At the PBE0-D3(BJ)//ωB97X-D3(BJ) level, the gas-phase dissociative electron attachment e⁻ + Ta(NtBu)(OH)2 → Ta(OH)2 + NtBu⁻ (remark: not checked against measurements; a ground state's spin is unsure) shows a thermochemical threshold E_th(0 K) of 5.53 eV.
According to r²SCAN+rVV10//rev-vdW-DF2, the surface reaction CH2CH2OH_ads → CH2CHOH_ads + H_ads on single-crystal Pt(111) (remark: not checked against measurements) has a reaction energy at infinite separation of the adsorbed species of -0.42 eV.
At the binary-encounter-Bethe (BEB) theory on Hartree-Fock orbitals with an ωB97M-V threshold level, gaseous Rh(iPr-amd)(CO) (name: carbonyl(N,N'-diisopropylacetamidinato)rhodium) (remark: not checked against measurements; Hartree-Fock's electronic state may differ from DFT's) shows a σ_max (total electron-impact ionization) of 32.5 Å² and a peak position of the electron-impact ionization cross section of 80 eV.
According to r²SCAN+rVV10//rev-vdW-DF2, the surface reaction O2(ad) → 2 O(ad) on Ru(0001) with coadsorbed cyclopentadienyl at 1.9 nm⁻² (1.59 nm² surface supercell) (remark: the same calculation in rev-vdW-DF2 missed its lab check on clean surfaces' barriers; an adsorbed state may be short-lived; the saddle is mainly another motion than the bond's breaking) has a transition-state energy relative to the adsorbed reactant of 0.21 eV.
At the HISS level, an N dangling bond (backed by three Ga) near the interface of SiO2 on the polar faces of GaN (0.8 Å into the GaN from interface 2, the N face, (000-1), of GaN against SiO2, total charge +1, reaction: N-H + H on an anion → bare N + H2) (remark: one path at one site in one model; not checked against measurements) shows an energy of the initial configuration referenced to the lone neutral dangling bond, a free H2 molecule and a hole at the GaN VBM of -5.53 eV.
According to binary-encounter-Bethe (BEB) theory on Hartree-Fock orbitals with an ωB97M-V threshold, gaseous BCl(OH2) (name: aquachloroboron) (remark: not checked against measurements) has a total electron-impact ionization cross section Q_ion(12 eV) of 0.199 Å², a total electron-impact ionization cross section Q_ion(15 eV) of 0.715 Å², a total electron-impact ionization cross section Q_ion(20 eV) of 2.26 Å², a total electron-impact ionization cross section Q_ion(30 eV) of 4.62 Å², a total electron-impact ionization cross section Q_ion(50 eV) of 6.58 Å² and a total electron-impact ionization cross section Q_ion(70 eV) of 7.06 Å².
At the r²SCAN+rVV10 level, a vacuum-separated HfO2 (100) slab containing 4 cation planes and constructed from the non-centrosymmetric orthorhombic structure (space group Pca2_1) (polar along c, each face carrying 2 H2O per 25 Å² surface cell) (remark: not checked against measurements; sensitive to the arrangement of H) shows a magnitude of the vacuum potential step across the slab of 0.00 eV and an ionisation potential shift relative to the clean slab (measured from the bulk valence band maximum, averaged over the two faces) of -2.07 eV.
According to optB88-vdW//rev-vdW-DF2, COH* → OH* + C* on the Si/Ti-terminated C54-TiSi2(131) surface (a < b < c) (remark: the same calculation in rev-vdW-DF2 missed its lab check; the surface itself rearranges) has a transition-state energy relative to the adsorbed reactant of 0.23 eV.
At the optB86b-vdW on r²SCAN geometries level, vacancy-mediated Ag diffusion in cubic ruthenium aluminide (Pm-3m, #221) (replacing ruthenium, with a ruthenium-site vacancy as its partner) (remark: the same calculation in r2SCAN missed its lab check; an upper bound) shows an E_a for diffusion at constant c_v of 2.13 eV.
According to r²SCAN with HSE06 band edges, La on In's site in ZnInGaO4 (R3m) (in the growth that favours it most, with chemical potentials relative to the elements of -7.9 eV for La and -2.98 eV for In) (remark: not checked against measurements) has a formation energy E_f of the defect with charge 0 for a Fermi level at the top of the valence band of 1.32 eV and a defect formation energy at mid-gap of 1.32 eV.
At the PBEsol level, TiO2:Sr,F (rutile, 1 Sr_Ti + 2 F_O in 16 f.u.) (most stable configuration found, fully relaxed cell, P1 symmetry) (remark: not checked against measurements; the rutile cell can't hold a distortion that may lower it) shows a calculated E_gap of 2.0 eV.
At the r²SCAN level, a C_Si-V_Si pair in silicon (ground-state configuration in each charge state) (remark: the spin is unsure) shows a relaxation volume in charge state 0 of -28.7 Å3, a lower bound over defect orientations of the formation energy change per unit tensile biaxial strain in the (001) plane, defect charge 0 of 174 meV/%, a (dE_f/dε_∥)_max over orientations, (001) biaxial strain, tension positive, q = 0 of 312 meV/%, a dE_f/dε for uniaxial stress ∥ [110] (ε > 0 in tension, q = 0, min. over orientations) of 27 meV/% and a strain derivative of the defect formation energy for uniaxial stress along [110] (tensile strain positive), charge state 0, maximum over defect orientations of 265 meV/%.
At the r²SCAN+rVV10//rev-vdW-DF2 level, the surface reaction Mo(C2H5)I3_ads → Mo(C2H4)I3_ads + H_ads on single-crystal Mo(110) (remark: this method puts whole depositions too far uphill) shows a reaction energy at infinite separation of the adsorbed species of -0.79 eV.
At the PBE0-D3(BJ)//ωB97X-D3(BJ) level, the gas-phase dissociative electron attachment e⁻ + GeMe(NH2) → Ge(NH2) + CH3⁻ (remark: not checked against measurements) shows a thermochemical threshold E_th(0 K) of 2.75 eV.
According to scalar-relativistic r²SCAN, the V + Bi system (two neutral atoms in free space) (lowest state identified, spin-unrestricted SCF) has a spin-squared expectation value ⟨S²⟩ at 1.3 Å of 6.10, a spin-squared expectation value ⟨S²⟩ at 1.4 Å of 6.08, a spin-squared expectation value ⟨S²⟩ at 1.5 Å of 6.12, a spin-squared expectation value ⟨S²⟩ at 1.6 Å of 6.13, a spin-squared expectation value ⟨S²⟩ at 1.8 Å of 6.18 and a spin-squared expectation value ⟨S²⟩ at 2 Å of 2.46.
According to harmonic transition-state theory on RPBE//rev-vdW-DF2, TiI(ads) + H(ads) → Ti(ads) + HI(ads) on Al-terminated Al3Ti(110) has a log10 of the reverse reaction rate per site in s⁻¹ at unit coverages and 300 °C of 12.7.
According to RPBE//rev-vdW-DF2, CCCC adsorbed on Si-terminated tetragonal MoSi2(112) (remark: the same calculation in rev-vdW-DF2 missed its lab check) has a formation energy w.r.t. CH4(g) + H2(g) of 8.36 eV.
According to r²SCAN+rVV10, MoO2Cl2 adsorbed on fluorinated anatase TiO2(101), with 5.2 terminal F and 5.2 bridging F per nm² (coverage 0.86 per nm², intact) (remark: not checked against measurements; at best metastable, as a reacted form is lower in r2SCAN+rVV10) has an E_ad (negative values indicate attraction to the surface) of -0.45 eV.
At the HSE06 level, an O vacancy with 2 H added, near the interface between amorphous SiO2 and the amorphous InGaZnO4 beneath it (model 2) (at a depth of 5.7 Å in amorphous SiO2 from interface 1) (remark: one site in one model; a metastable level; the passivant doesn't stay bonded at the defect; includes a wider rearrangement of the stack; its depth differs with its charge; this method missed its lab check) shows a +4/+2 trap level above the valence band edge of amorphous InGaZnO4 of 1.97 eV.
According to r²SCAN on r²SCAN+rVV10 geometries, the reaction Si-N + H2O → Si-OH + H-N of one molecule with one Si-N bond in amorphous SiCN:H dielectric whose H atomic fraction is 39% (represented by Si36N22C28H54) (one typical 1.77 Å Si–N bond, bonded neighbours: 1 N and 3 C for the target Si, 3 Si for the outgoing N, whose back-bonds lie at 113° and 119° to the bond) (remark: not checked against measurements; the glass is a bond-switching model) has an energy of the pre-reaction complex relative to the gas-phase molecule and the bare glass of -0.31 eV.
At the r²SCAN+rVV10//rev-vdW-DF2 level, HCHO adsorbed on N/Ti-terminated TiN(100) (remark: the same calculation in rev-vdW-DF2 missed its lab check on binding energies) shows a ΔG_ads (harmonic approximation, 200 °C, 10 Pa) of -0.38 eV, a ΔG_ads (harmonic approximation, 300 °C, 10 Pa) of -0.12 eV and a ΔG_ads (harmonic approximation, 400 °C, 10 Pa) of 0.13 eV.
According to HSE06, a Ru_i center in hafnon (hafnium silicate) (remark: a lower state may be missing; less sure for a partly filled d or f shell; the carriers may be the host's own; a charge may not be stable; the host's gap may be too narrow; this method missed its lab check) has a (−2/−4) transition level above the valence band of 6.71 eV and a (−2/−4) transition level below the conduction band of 0.51 eV.
At the harmonic transition-state theory on rev-vdW-DF2 level, the dissociation step *Ir(C2H4)2 → *Ir(C2H4) + *C2H4 on the (110) facet of IrAl terminated by both Al and Ir (remark: this method missed its lab check on barriers) shows a log10(k_f/s⁻¹) at 200 °C of 5.9, a log10(k_f/s⁻¹) at 300 °C of 7.2, a log10(k_f/s⁻¹) at 400 °C of 8.1 and a log10 of the reverse reaction rate per site in s⁻¹ at unit coverages and 300 °C of 5.5.
According to HISS, a Zn_Si center in alpha-quartz silica (P3_221, #154) (spin state with total moment 0 μB for defect charge 0 and 1 μB for defect charge -1) (remark: a lower electronic state was found; such values missed their lab check) has an E_rel (q = 0, from the q = -1 geometry) of 3.27 eV and an E_rel (q = -1, from the q = 0 geometry) of 5.74 eV.
According to HSE06 on r²SCAN+rVV10 geometries, few-layer WSe2 (5 layers, AbA CaC AcA CaC AbA stacking order) (stacking listed bottom to top, anions in uppercase) (remark: not checked against measurements) has a calculated E_gap of 1.6 eV.
At the LAK on r²SCAN geometries level, a Ga atom (neighbours O at 1.84, 1.92, 1.98 and 2.12 Å; nearest metal Zn at 2.67 Å; 1.59 Å from the defect) at an O vacancy (charge +1; the missing O was bonded to 1 Ga and 2 Zn; nearest metals Ga at 1.6 Å, Zn at 1.6 Å, Zn at 2.5 Å, Ga at 3.3 Å and Ga at 3.3 Å) in amorphous ternary oxide containing gallium and zinc in a mole ratio of 1 to 1 (remark: not checked against measurements; a learned potential made the glass; the isotropic part lacks core polarization; this form is never the stable one in HSE06) shows an A_iso(⁶⁹Ga) of 1267 MHz, a ⁶⁹Ga hyperfine tensor principal component with the smallest absolute value of 1217 MHz, a ⁶⁹Ga HFC tensor principal value of intermediate magnitude of 1219 MHz and a ⁶⁹Ga HFC tensor principal value of greatest magnitude of 1366 MHz.
At the ωB97M-V//ωB97X-D3(BJ) level, gaseous AlEt2Cl (name: chlorodiethylaluminium) shows an energy of the optimised cation relative to the vertically ionised molecule of -0.60 eV.
According to PBE0-D3(BJ)//ωB97X-D3(BJ), the gas-phase dissociative electron attachment e⁻ + Ru(allyl)I(CO)3 → Ru(allyl)(CO)3 + I⁻ (remark: not checked against measurements) has a thermochemical threshold E_th(0 K) of -0.53 eV.
At the r²SCAN+rVV10 level, the (21-30)-plane 180° domain wall of wz-CdS (IDB* wall with one kink per 2.5 unit cells, moving by kink propagation) (remark: this method missed its lab check) shows an excess length normal to the domain wall of 12 pm.
According to HISS, near-interfacial V_O in an amorphous Al2O3/InGaZnO4 bilayer, both layers amorphous (5.1 Å into the amorphous Al2O3 from interface 2, total charge 0, reaction: the O vacancy + H2 → 2 H on its cations) (remark: one path at one site in one model; not checked against measurements) has a ΔE‡ (forward) of 0.69 eV, a back-reaction barrier, E_b,rev of 1.92 eV and a ΔE = E_final − E_initial of -1.23 eV.
At the r²SCAN-D4//ωB97X-D3(BJ) level, the gas-phase bond fission of RhCl(CO)3 yielding Rh(CO)3 + Cl (remark: not checked against measurements) shows a bond cleavage energy at 0 K of 3.65 eV.
At the ωB97M-V//ωB97X-D3(BJ) level, the gas-phase dissociative ionization e⁻ + GeH3(OtBu) → GeH2(OtBu) + H⁺ + 2 e⁻ (remark: not checked against measurements) shows a thermochemical threshold E_th(0 K) of 16.91 eV.